r2SCAN+rVV10 gives the AlGaAs2(100) [zincblende (110)]/yttrium scandate (001) interface a work of separation per unit area of 2.04 J/m^2, a shortest interfacial contact distance of 1.83 Å and an interface dipole of 1.54 eV.
r2SCAN+rVV10 predicts that P-421m AgYTe2(100) on Pnma LaYO3(100) has a work of separation per unit area of 0.77 J/m^2, a shortest interfacial contact distance of 2.03 Å and an interface dipole of 1.45 eV.